VN (space group Fm-3m), (110) surface, 15.9 Å slab, relaxed in the 1×1 cell, cut between atomic planes 1.45 Å apart, with V and N outermost on both sides, for the V atom 1.33 Å below the outermost atom by r²SCAN (remark: a lower magnetic state may have been missed; in r2SCAN the structure is unstable, or nearly so, even before it's strained; may depend on the slab's thickness; r2SCAN probably overstates the clean faces' magnetism) -> z − z_bulk (z along the outward surface normal) 0.25 Å, lateral atomic relaxation from the bulk-truncated position 0.03 Å, Bader effective charge Q 1.70 e, d_min(V-N) 1.967 Å, local magnetic moment 0.81 Bohr magnetons
TiN (space group Fm-3m), type A step edge (close-packed, square-microfaceted) on the titanium-terminated (111) face, step one layer high on vicinal (113) (terraces 4.3 Å), unreconstructed, termination second lowest in PBEsol energy at midway chemical potentials, lowest-coordinated atom Ti with 3 neighbours, 0.33 more N atoms per period than bulk and terraces, Ti atom having 3 neighbours within 2.53 Å by PBEsol -> z − z_bulk (z along the outward normal of the vicinal surface) -0.19 Å, average bond length change relative to bulk -6.1 %, occupied d-band center relative to the Fermi level -2.73 eV